HSE06+D3 predicts that a neutral missing sulfur atom in monoclinic TlBi4In7S18 (space group Pm) (S-rich) has a formation enthalpy of 0.98 eV.
r²SCAN gives Lu2MnSi4 (space group Amm2) a compression modulus of 87 GPa.
r2SCAN+rVV10 predicts that 4H-InAs (space group P63mc) has a formation enthalpy of -0.36 eV per atom. When InAs (F-43m) is measured, the formation enthalpy is -58.6 kJ/mol (298 K).
optB86b-vdW predicts that trigonal Pt14Te25 (space group P3) has a formation enthalpy of -0.35 eV per atom.